Within DFT (r2SCAN), ordered Ga₀.₂₅Al₀.₇₅P₀.₅Sb₀.₅ in Cm, no. 8 is found to have a transverse wave speed cT in a polycrystalline solid of 3.263 km s⁻¹ and a θD^el of 370.7 K.
Within PET-MAD-S 1.6 (machine-learned potential), ZnGa₂PoTe₃ in Cm, no. 8 is found to have a transverse wave speed cT in a polycrystalline solid of 1.870 km s⁻¹ and a θD^el of 196.3 K.
Within PET-OMAD-S (machine-learned potential), Na₂CdSiSeS₃ in Cm, no. 8 is found to have a transverse wave speed cT in a polycrystalline solid of 2.086 km s⁻¹ and a θD^el of 251.2 K.
ordered TaSi₀.₅Ge₁.₅ in Amm2, no. 38 was studied in PET-OMat-S (machine-learned potential), where its transverse wave speed cT in a polycrystalline solid equals 3.070 km s⁻¹ and its θD^el equals 401.2 K.
Within DFT-PBEsol, Ag₂Al₂SO₃ in C2, no. 5 is found to have a transverse wave speed cT in a polycrystalline solid of 2.211 km s⁻¹ and a θD^el of 306.1 K.
ZrTiCoNiGe₂ in Pm, no. 6 was studied in PET-OMat-S (machine-learned potential), where its transverse wave speed cT in a polycrystalline solid equals 3.162 km s⁻¹ and its θD^el equals 427.1 K.
Within SevenNet-l3i5 (machine-learned potential), TaNbVO₆ in Cm, no. 8 is found to have a transverse wave speed cT in a polycrystalline solid of 2.968 km s⁻¹ and a θD^el of 418.5 K.
ZrNbTaAu₂ in Cmcm, no. 63 was studied in PET-MAD-S 1.6 (machine-learned potential), where its transverse wave speed cT in a polycrystalline solid equals 1.903 km s⁻¹ and its θD^el equals 240.6 K.
MgAsP in Pna21 was studied in DFT (r2SCAN), where its transverse wave speed cT in a polycrystalline solid equals 2.769 km s⁻¹ and its θD^el equals 315.6 K.
Co₅Al₂Ga₄ in Imm2, no. 44 was studied in MACE-MPA-0 (machine-learned potential), where its transverse wave speed cT in a polycrystalline solid equals 3.333 km s⁻¹ and its θD^el equals 474.8 K.
Within hybrid DFT (HSE06), Cs2AlH4F in P4/mmm is found to have a transverse wave speed cT in a polycrystalline solid of 2.044 km s⁻¹ and a θD^el of 245.2 K.
Within MACE-MPA-0 (machine-learned potential), Y₄Ni₂Ru₂Ga in Cm, no. 8 is found to have a transverse wave speed cT in a polycrystalline solid of 2.256 km s⁻¹ and a θD^el of 275.7 K.
Within PET-OMat-S (machine-learned potential), TaV₂Ni₆Zn₃ in Cmmm, no. 65 is found to have a transverse wave speed cT in a polycrystalline solid of 2.813 km s⁻¹ and a θD^el of 405.1 K.
ordered Mg₀.₂Hg₀.₈S₀.₂Te₀.₄Se₀.₄ in Pm, no. 6 was studied in PET-MAD-S 1.6 (machine-learned potential), where its transverse wave speed cT in a polycrystalline solid equals 1.366 km s⁻¹ and its θD^el equals 146.3 K.
Within SevenNet-l3i5 (machine-learned potential), Ag₃AuSn₄ in Cmce, no. 64 is found to have a transverse wave speed cT in a polycrystalline solid of 1.060 km s⁻¹ and a θD^el of 124.6 K.
Co₅Pd in P3̄m1, no. 164 was studied in DFT-PBEsol, where its transverse wave speed cT in a polycrystalline solid equals 3.296 km s⁻¹ and its θD^el equals 488.9 K.